Calculated properties

In₂NP (R3m, No. 160), neutral P antisite on the In site (next to 1 N), 28-atom cell, from the pure elements by PET-OMat-S (machine-learned potential) → formation energy -0.5 eV
SnFe₃ (Fm-3m, No. 225), neutral Sn-site vacancy, 32-atom cell, Sn-rich by PET-OMat-S (machine-learned potential) → formation energy 0.3 eV
Ge₃Si₃N₈ (Pm, No. 6), neutral Si-site vacancy (site 2 of 3), 28-atom cell, from the pure elements by PBEsol+D3(BJ) (remark: doubtful: it includes the strain energy of another functional's geometry) → formation energy 11.8 eV
WTaS₄ (P-6m2, No. 187), neutral W-site vacancy, 24-atom cell, from the pure elements by LDA (remark: doubtful: it includes the strain energy of another functional's geometry) → formation energy 6.5 eV
Zn2SeTe (R3m), neutral Se vacancy, 28-atom cell, from the pure elements by GGA-PBE → formation energy 3.3 eV
ZnMg₆O₇ (C2/m, No. 12), neutral Mg-site vacancy (site 3 of 3), 42-atom cell, from the pure elements by PET-OMat-S (machine-learned potential) → formation energy 7.5 eV
Al₂Ga₂N₃As (P3m1, No. 156), neutral As-site vacancy, 32-atom cell, from the pure elements by GGA-PBE → formation energy -1.5 eV
Cd₅ZnTe₆ (P31m, No. 157), neutral Zn antisite on the Cd site (site 2 of 2), 36-atom cell, from the pure elements by GGA-PBEsol → formation energy 0.1 eV
Pt₂Sr (Fd-3m, No. 227), neutral interstitial H atom, 24-atom cell, Pt-rich by GGA-PBE → formation energy 0.3 eV
Al₆P₃As₂Sb (C2, No. 5), neutral P antisite on the As site, 36-atom cell, from the pure elements by MACE-MPA-0 (machine-learned potential) → formation energy -0.3 eV
Co3NiSi8 (Cmmm), neutral Si-on-Co antisite (site 2 of 2), 24-atom cell, from the pure elements by PET-OMat-S (machine-learned potential) → formation energy 3.1 eV
ScN (I4/mmm), neutral N vacancy, under +1.6% of biaxial strain in the (001) plane, 32-atom cell, N-rich by GGA-PBEsol → formation energy 3.6 eV
α-HfNCl, neutral Cl antisite on the N site, 24-atom cell, from the pure elements by LDA (remark: doubtful: it includes the strain energy of another functional's geometry) → formation energy 2.1 eV
SnGaPt₆ (P4/mmm, No. 123), neutral Sn-site vacancy, 32-atom cell, from the pure elements by GGA-PBE → formation energy 2.7 eV
Co₃Fe (P4/mmm, No. 123), neutral Co antisite on the Fe site, 32-atom cell, Co-rich by PET-OMat-S (machine-learned potential) → formation energy 0.0 eV
TaNbAsP (Imm2), neutral Ta-on-Nb antisite, 36-atom cell, from the pure elements by vdW-DF-cx (remark: doubtful: it includes the strain energy of another functional's geometry) → formation energy 0.2 eV